{"compound": "Zn2LaBaGe2", "space_group": "P-3m1, no. 164", "method": "vdW-DF", "volume [Å³ per atom]": 27.2}